At the HSE level, a pair made of a Ta atom occupying a Hf lattice site and a S atom occupying an O lattice site in monoclinic hafnium oxide (P21/c) (charge 0, spin 1/2, on the O site with 3 Hf at a mean 2.08 Å, about C1 symmetry, nucleus: Hf with 6 O at 2.04 to 2.34 Å and 1 S at 2.38 Å, 4.43 Å from the atom with the most spin) (remark: hardly checked against measurements for such a metal; the isotropic part lacks core polarization) shows an isotropic ¹⁷⁷Hf hyperfine coupling a of 21.2 MHz and an axial ¹⁷⁷Hf hyperfine coupling b (A∥ = a + 2b) of 1.12 MHz. According to r2SCAN+rVV10, the reaction O-H* + Si(OMe)4 + MeNH2 → O-Si(OMe)3* + MeOH + MeNH2 (first ligand exchange) on α-cristobalite SiO2(101) surface with 4.9 single silanol groups/nm² (in-plane supercell area of 1.63 nm²) has a length of the new Si-O bond in the product of 1.61 Å.